Calculations on TlGaSSe (C2/m) (+1.5% uniaxial strain along [100]) with MS2 yield a theoretical E_gap of 0.62 eV.